DFT results

At the DFT-LDA level, Al₃TaTi₂ (Cmmm, No. 65) shows a formation energy of -0.37 eV/atom.

At the HSE06 hybrid DFT level, ScRuCoIn (F-43m) shows a formation energy of -0.25 eV/atom.

At the TPSS level, MnScAlS2Se2 (P1) (remark: doubtful: it includes the strain energy of another functional's geometry) shows a formation energy of -1.07 eV/atom.

According to DFT (PBEsol), MgPd2Cd3 (P6/mmm) has a formation energy of -0.22 eV/atom.